With DFT-PBEsol, we obtain for magnesium cluster (n = 5) on a bare monoclinic-phase HfO₂(1̄11) substrate (lowest-energy geometry found, no chemical reaction with the support) (remark: the same calculation in r2SCAN+rVV10 missed its lab check; a cluster changed between flat and heaped in this method) an energy per atom relative to the bulk metal of 0.52 eV, a binding energy per atom relative to free atoms (positive = bound) of 1.19 eV and an E_frag (3 + 2 atoms, fragments adsorbed) of 0.82 eV.

With rev-vdW-DF2, we obtain for the W_4 cluster supported on bare rutile TiO₂(110) (lowest-energy geometry found, no chemical reaction with the support) (remark: the same calculation in r2SCAN+rVV10 missed its lab check; depends on the slab's thickness) an energy per atom relative to the bulk metal of 2.65 eV and a binding energy per atom relative to free atoms (positive = bound) of 6.08 eV.

Calculations on a 2-atom Ta cluster on bare Ge(100), with buckled dimers (p(2×2)) (lowest form found, including any reaction with the surface) with DFT-PBEsol (remark: the same calculation in r2SCAN+rVV10 missed its lab check; an atom lies within the surface; the lowest form lies wholly beneath the top layer; it reacts with the surface, and a lower structure may well be missing) yield an energy per atom relative to the bulk metal of 1.05 eV.

Calculations on a supported Fe_3 cluster on bare GaN(101̄0) (lowest-energy geometry found, no chemical reaction with the support) with DFT-PBEsol (remark: the same calculation in r2SCAN+rVV10 missed its lab check; a cluster changed between flat and heaped in this method) yield an energy per atom relative to the bulk metal of 1.75 eV and a binding energy per atom relative to free atoms (positive = bound) of 3.90 eV.

Calculations on 6-atom Ni cluster on CH₃-covered Si(111) with full coverage of one CH₃ on each top-layer Si atom (lowest-energy geometry found, no chemical reaction with the support) with r2SCAN+rVV10 (remark: this method missed its lab check; may include a change of the surface itself; an atom lies within the surface; the lowest form lies wholly beneath the top layer; a much lower form may have been missed; a larger cell may hold a lower, longer shape; the flat form isn't level) yield an energy per atom relative to the bulk metal of 0.49 eV, a binding energy per atom relative to free atoms (positive = bound) of 4.36 eV and an E_frag (3 + 3 atoms, fragments adsorbed) of 1.00 eV.

Calculations on an adsorbed Mo 2-mer on O-modified W(110) (2×1 adlayer, θ = 1/2, threefold-coordinated sites) (lowest-energy structure found, surface reactions included) with r2SCAN+rVV10 (remark: this method missed its lab check; it reacts with the surface, and a lower structure may well be missing) yield an energy per atom relative to the bulk metal of 1.00 eV.

With r2SCAN+rVV10, we obtain for a 5-atom Pt cluster on β-Si₃N₄(101̄0) with 4.5 NH₂ and 4.5 NH per nm² (lowest-energy geometry found, no chemical reaction with the support) (remark: this method missed its lab check; may include a change of the surface itself; a lower flat form between the capping groups may have been missed; the flat form isn't level) an energy per atom relative to the bulk metal of 1.88 eV, a binding energy per atom relative to free atoms (positive = bound) of 4.23 eV and an E_frag (3 + 2 atoms, fragments adsorbed) of 2.42 eV.

With DFT-PBEsol, we obtain for the Zn_n cluster (n = 3) on silylated α-cristobalite SiO₂(101) (OSiMe3 coverage 2.4 nm⁻², OH coverage 2.4 nm⁻²) (lowest-energy geometry found, no chemical reaction with the support) (remark: the same calculation in r2SCAN+rVV10 missed its lab check; an atom lies within the surface) an energy per atom relative to the bulk metal of 1.33 eV and a binding energy per atom relative to free atoms (positive = bound) of 0.25 eV.

Calculations on a 2-atom Re cluster on a free monolayer of MoS2, with one top S in 16 missing (lowest form found, unreacted with the surface) with r2SCAN+rVV10 (remark: this method missed its lab check; rests on an intact structure that is metastable against reacting with the surface; the flat form isn't level) yield an energy per atom relative to the bulk metal of 3.38 eV and a binding energy per atom relative to free atoms (positive = bound) of 4.58 eV.

Calculations on iridium cluster (n = 5) on a bare monoclinic-phase WO₃(001) substrate (lowest-energy geometry found, no chemical reaction with the support) with DFT-PBEsol (remark: the same calculation in r2SCAN+rVV10 missed its lab check) yield an energy per atom relative to the bulk metal of 2.37 eV, a binding energy per atom relative to free atoms (positive = bound) of 6.00 eV and an E_frag (3 + 2 atoms, fragments adsorbed) of 3.71 eV.